DFT results

wurtzite GaN alloyed with Mg and Ti at 16.7% and 16.7% of the cation sites, respectively, (0001) film at +2% biaxial strain, one quasi-random Ga32Mg8Ti8N48 cell
functional: LDA
remark: not checked against measurements
squared thickness-mode coupling factor k_t²: 9.2 %